First-principles data

## ordered Mg0.25Hg0.25Zn0.5Te (P3m1)
SCAN+rVV10 results
hole eff. mass (directional harmonic avg.): 0.170 m₀

## BeCdGe2As4 (I-4)
mBJ results
hole eff. mass (directional harmonic avg.): 0.194 m₀

## YS2 (C2/m)
LDA results
hole eff. mass (directional harmonic avg.): 0.918 m₀

## Na2ZnSnS4 (I-42m)
TASK results
hole eff. mass (directional harmonic avg.): 1.701 m₀

## H2AlCl5 (P1)
rev-vdW-DF2 results
remark: doubtful
hole eff. mass (directional harmonic avg.): 4.465 m₀

## ordered AlP0.2As0.2Sb0.6 (R3m)
r²SCAN results
hole eff. mass (directional harmonic avg.): 0.250 m₀

## ordered CdSe0.25Te0.75 (Amm2)
GLLB-SC results
hole eff. mass (directional harmonic avg.): 0.214 m₀

## KPdH (Cmcm)
LDA results
remark: doubtful
hole eff. mass (directional harmonic avg.): 1.273 m₀